At the r²SCAN + Landauer transport level, the Si-terminated fluorite CoSi$_2$(111) homojunction at an interfacial O coverage of 3.3 atoms nm⁻² (listed from the bottom up, close-packed rows parallel, the two leads aligned) (remark: this method missed its lab check on sharp joins of pure metals; an idealized interface; may not be converged; a lower structure may exist) shows a RA product of 1.61 fΩ m², an average electron reflection coefficient of 57.1 % and a Landauer conductance divided by cross-sectional area of 0.3548 ×10¹⁵ S/m².

According to PBEsol + Landauer transport, the MnP-type NiSi(010) / 4 atomic planes of hcp Ti(0001) / bcc W(110) junction (listed from the bottom up, matched at 3:12:13 surface cells, strained by up to 2.9%, each crystal's close-packed rows turned from the last one's by 13° then 0°) (remark: the same calculation in r2SCAN missed its lab check on sharp joins of pure metals; an idealized interface; its magnetic state is unsure) has a RA product of 4.27 fΩ m², an average reflection probability for electrons incident from the lower NiSi of 70.7 %, a mean electron reflectance for downward incidence from the upper W of 81.0 % and a Landauer conductance divided by cross-sectional area of 0.1778 ×10¹⁵ S/m².

At the r²SCAN + Landauer transport level, the Σ37 (610)[001] symmetric tilt grain boundary in fcc Cu (remark: this method missed its lab check) shows a RA product of 0.0933 fΩ m², an average electron reflection coefficient of 9.50 % and a Landauer conductance divided by cross-sectional area of 1.018 ×10¹⁵ S/m².

According to LAK + Landauer transport, the Σ87 (11 -7 2)[11-2] symmetric tilt grain boundary in bcc Mo (remark: the same calculation in r2SCAN missed its lab check) has a RA product of 0.872 fΩ m², an average electron reflection coefficient of 50.1 % and a Landauer conductance divided by cross-sectional area of 0.5744 ×10¹⁵ S/m².

At the LAK + Landauer transport level, the all-bcc Mo(110)/W(110)/Mo(110) junction with 4 atomic layers of W (listed from the bottom up, strained by up to 0.4%, close-packed rows parallel) (remark: the same calculation in r2SCAN missed its lab check on sharp joins of pure metals; an idealized interface) shows a RA product of 0.491 fΩ m², an average electron reflection coefficient of 35.0 % and a Landauer conductance divided by cross-sectional area of 0.7141 ×10¹⁵ S/m².

According to r²SCAN + Landauer transport, the CsCl-type RuAl(110) / C11b MoSi2(110) junction (listed from the bottom up, matched at 11:8 surface cells, strained by up to 2.1%, each crystal's close-packed rows turned from the last one's by 13°) (remark: this method missed its lab check on sharp joins of pure metals; an idealized interface; sensitive to the cell, as the crystal has few channels; it has moments that may be an artifact) has a RA product of 11.0 fΩ m², an average reflection probability for electrons incident from the lower RuAl of 95.4 %, a mean electron reflection probability for incidence from the upper MoSi$_2$ of 42.8 % and a Landauer conductance divided by cross-sectional area of 0.06264 ×10¹⁵ S/m².

At the PBEsol + SOC + Landauer transport level, the Σ17 (223)[1-10] symmetric tilt grain boundary in rock-salt HfN (remark: the same calculation in r2SCAN missed its lab check on pure metals' clean boundaries; a lower structure may exist) shows a RA product of 2.93 fΩ m², an average electron reflection coefficient of 77.2 % and a Landauer conductance divided by cross-sectional area of 0.2639 ×10¹⁵ S/m².

According to r²SCAN + Landauer transport, the a fault with a vector of about [0 -0.5 0.33], which began as the Mo-rich antiphase boundary on (0 0 1) with displacement vector 1/3[0 0 1] in C11b MoSi2 (remark: this method missed its lab check on pure metals' clean boundaries; it slid to another displacement vector as it relaxed; sensitive to the cell, as the crystal has few channels) has a RA product of 20.4 fΩ m², an average electron reflection coefficient of 70.9 % and a Landauer conductance divided by cross-sectional area of 0.03482 ×10¹⁵ S/m².

At the LAK + Landauer transport level, the complex stacking fault on (1 1 1) with displacement vector 1/6[1 1 -2] in L12 Al3Li (remark: the same calculation in r2SCAN missed its lab check on pure metals' clean boundaries) shows a RA product of 0.341 fΩ m², an average electron reflection coefficient of 23.1 % and a Landauer conductance divided by cross-sectional area of 0.6767 ×10¹⁵ S/m².

According to PBEsol + Landauer transport, the CsCl-type IrAl(110) / about 10 Å of melt-quenched TaN / CsCl-type IrAl(110) junction (the lowest in energy of 3 small samples, listed from the bottom up, close-packed rows parallel) (remark: the same calculation in r2SCAN missed its lab check on sharp joins of pure metals; a learned potential made the glass) has a RA product of 15.1 fΩ m², an average electron reflection coefficient of 83.1 % and a Landauer conductance divided by cross-sectional area of 0.05491 ×10¹⁵ S/m².

According to LAK + Landauer transport, the asymmetric 48.6° grain boundary (2 -5 0)/(-14 -1 8) (Σ87) in CsCl-type RuAl (remark: the same calculation in r2SCAN missed its lab check on pure metals' clean boundaries; a form of nearly equal energy has another resistance) has a RA product of 1.76 fΩ m², an electron reflection coefficient R (mean), (2 $\bar{5}$ 0) side incidence of 69.9 %, an electron reflection coefficient R (mean), ($\bar{1}$4 $\bar{1}$ 8) side incidence of 70.3 % and a Landauer conductance divided by cross-sectional area of 0.3979 ×10¹⁵ S/m².

At the r²SCAN + Landauer transport level, the asymmetric (2 $\bar{3}$ 5)/($\bar{1}$ 0 $\bar{1}$) interface between MnP-type NiSi grains misoriented by 104° (remark: this method missed its lab check on pure metals' clean boundaries; may depend on the cell's size; may not be converged) shows a RA product of 1.94 fΩ m², an electron reflection coefficient R (mean), (2 $\bar{3}$ 5) side incidence of 52.0 %, an electron reflection coefficient R (mean), ($\bar{1}$ 0 $\bar{1}$) side incidence of 55.5 % and a Landauer conductance divided by cross-sectional area of 0.2775 ×10¹⁵ S/m².